Within r²SCAN+D3(BJ)-ATM, Au2 Cs1 F8 Rb1 (Imm2) is found to have a highest zone-centre vibration of the computed cell of 591.7 cm⁻¹.

AlB2-type MnB<sub>2</sub> (sheared by +3.38% between the [0001] and [11-20] axes) was studied in SevenNet-l3i5 (machine-learned potential), where its highest zone-centre vibration of the computed cell equals 895.1 cm⁻¹, its energy relative to the unstrained cell equals 1.225 meV/atom and its shear stress equals 1.552 GPa.

Ca1 O8 Sn1 Sr1 Ti2 (Cm) was studied in HSE06, where its highest zone-centre vibration of the computed cell equals 695.2 cm⁻¹.

MnHgCl2 (C2/m) (+1.6% biaxial strain in the (010) plane) was studied in HSE06 (remark: doubtful: it relaxed to a cell whose proportions differ from the given one's by over 8%), where its highest zone-centre vibration of the computed cell equals 264.0 cm⁻¹, its largest spin moment on one atom equals 4.624 μB, its energy relative to the unstrained cell equals 0.813 meV/atom and its mean in-plane stress, positive in tension equals 0.258 GPa.

Within HSE06, Ag2 Hg1 Si1 Te4 (I-42m) is found to have a highest zone-centre vibration of the computed cell of 357.3 cm⁻¹.

Cd2 In1 Li1 Se3 Te1 (Cm) was studied in HSE06, where its highest zone-centre vibration of the computed cell equals 319.2 cm⁻¹ and its energy of mixing from LiCd2InTe4 and LiCd2InSe4 in the I-42m structure equals 7.611 meV/atom.

BN (F-43m) was studied in PBEsol, where its highest zone-centre vibration of the computed cell equals 1151 cm⁻¹.

Within MACE-MPA-0 (machine-learned potential), Pt3 Ta2 (Fmmm) is found to have a highest zone-centre vibration of the computed cell of 162.5 cm⁻¹.

In1 Ni1 Se2 (P-6m2) was studied in HSE06, where its highest zone-centre vibration of the computed cell equals 230.6 cm⁻¹.

Within r2SCAN, wurtzite MgS is found to have a highest zone-centre vibration of the computed cell of 347.8 cm⁻¹.

Al1 Cu1 In1 Li1 Te4 (I-4) was studied in BEEF-vdW, where its highest zone-centre vibration of the computed cell equals 370.5 cm⁻¹.

Ge3 Pb1 Si3 Sn1 (Pm) was studied in HSE06, where its highest zone-centre vibration of the computed cell equals 402.1 cm⁻¹ and its energy of mixing from Sn2Ge3Si3 and Pb2Ge3Si3 in the Pm structure equals -0.947 meV/atom.

Ir5Ag (P4/mmm) was studied in PET-OMat-S (machine-learned potential), where its highest zone-centre vibration of the computed cell equals 194.8 cm⁻¹.

Within PET-OMat-S (machine-learned potential), Ga1 Ti5 (Cmmm) is found to have a highest zone-centre vibration of the computed cell of 246.2 cm⁻¹.

Within MACE-MPA-0 (machine-learned potential), Pd4 Pt1 Ta1 (P2/m) is found to have a highest zone-centre vibration of the computed cell of 208.6 cm⁻¹.

Al1 Ga1 Mg1 O4 (Cmc2<sub>1</sub>) was studied in HSE06, where its highest zone-centre vibration of the computed cell equals 782.1 cm⁻¹ and its energy of mixing from MgAl2O4 and MgGa2O4 in the Cmcm structure equals 6.121 meV/atom.

Cl6 K1 Na1 Zr1 (I-4) was studied in r²SCAN+D3(BJ)-ATM, where its highest zone-centre vibration of the computed cell equals 332.2 cm⁻¹.

BaSr5Ni2O8 (C2) was studied in HSE06, where its highest zone-centre vibration of the computed cell equals 630.5 cm⁻¹, its largest spin moment on one atom equals 1.512 μB and its energy of mixing from Ba3NiO4 and Sr3NiO4 in the R-3c structure equals 10.89 meV/atom.

Within r2SCAN, KYLuF7 (Amm2) is found to have a highest zone-centre vibration of the computed cell of 526.9 cm⁻¹.

SrLaZn2Si2 (C2/m) was studied in PET-OMat-S (machine-learned potential), where its highest zone-centre vibration of the computed cell equals 305.2 cm⁻¹.

Al1 K1 O2 (I-42d) was studied in PBEsol, where its highest zone-centre vibration of the computed cell equals 832.0 cm⁻¹.

Within LDA, ordered Sn<sub>0.5</sub>Si<sub>0.25</sub>Ge<sub>0.25</sub> (Imm2) is found to have a highest zone-centre vibration of the computed cell of 367.0 cm⁻¹.

Within r2SCAN, HfSnO4 (Cmmm) (1 + 1 superlattice) is found to have a highest zone-centre vibration of the computed cell of 784.8 cm⁻¹.

Within HSE06, Ba4 Ge1 O8 Si1 (Pmn2<sub>1</sub>) is found to have a highest zone-centre vibration of the computed cell of 917.8 cm⁻¹.